First-principles data

crystal	space group	functional	result
SnCa	Cmcm	DFT-r2SCAN	width of hyperbolic range 0.02 eV; mean interband ε2 from 800 to 2500 nm 5.1
C10H11F3O2S	P21	r²SCAN+rVV10	electrons per atom (filled shells, S 3p) 2.7; band centre from the valence band top (filled shells, S 3p) -4.83 eV; electrons per atom (filled shells, F 2p) 5.2; band centre from the valence band top (filled shells, F 2p) -6.23 eV
AlTlRb<sub>2</sub>Sb<sub>2</sub>	Ibam	r²SCAN+rVV10	energy of formation -0.43 eV per atom
K2Pb2Se2S	C2/m	r²SCAN+rVV10 shifted to the HSE06 gap	refractive index at long wavelengths 2.58; electronic permittivity 6.67; refractive index at 589 nm 3.11; birefringence at long wavelengths 0.546; birefringence at 589 nm 1.203; onset of direct absorption at 1 per μm 1.92 eV
CuZr<sub>4</sub>Sb<sub>7</sub>	P4bm	DFT-r2SCAN	states at Fermi level with spin-orbit coupling 0.42 per eV per atom
Ta<sub>2</sub>C	P-31m	DFT-r2SCAN	mean Bader charge (Ta) 1.05 e; mean Bader charge (C) -2.11 e
UPa<sub>3</sub>N<sub>7</sub>	Cmcm	DFT-r2SCAN	distance to the next valence band 0.25 eV
Al<sub>2</sub>Au<sub>5</sub>Ag<sub>5</sub>	C2/m	DFT-r2SCAN	interband ε2 (0.5 eV) 123; interband ε2 (0.75 eV) 60; interband ε2 (1 eV) 37; interband ε2 (1.25 eV) 21; interband ε2 (1.5 eV) 13; interband ε2 (2 eV) 8.3